With r2SCAN meta-GGA, we obtain for Sr2GaSn (Amm2) a mean atomic volume of 33.0 Å3/atom.
Calculations on tetragonal AgRb5O2Te (No. 123) with AM05 yield a mean atomic volume of 34.3 Å3/atom.